| Crystal | Space group | Theory | Remark | Result |
|---|---|---|---|---|
| AuPTe2O8 | P2 | LDA | doubtful | directionally averaged hole effective mass (harmonic mean) 1.403 m₀ |
| Ga5AlN6 (gallium aluminum nitride) | R3 | GGA-PBEsol | without LO-TO splitting | maximum zone-center phonon frequency (no LO-TO splitting) 686 cm⁻¹ |